Computed values

Within r²SCAN+rVV10, copper aluminum selenide (P4_2/m) is found to have an average Bader charge of Cu of 0.33 e, an average Bader charge of Al of 2.22 e and an average Bader charge of Se of -1.28 e. Within r²SCAN+rVV10, disilver carbonate (C2/c) is found to have an average Bader charge of Ag of 0.67 e, an average Bader charge of C of 2.35 e and an average Bader charge of O of -1.23 e. InVTe3 (P21/m) was studied in r²SCAN+rVV10, where its average Bader charge of In equals 0.80 e, its average Bader charge of V equals 1.15 e and its average Bader charge of Te equals -0.65 e. LaYAuZn (P4mm) was studied in DFT-r2SCAN, where its average Bader charge of La equals 1.27 e, its average Bader charge of Y equals 1.62 e, its average Bader charge of Au equals -1.67 e and its average Bader charge of Zn equals -1.22 e.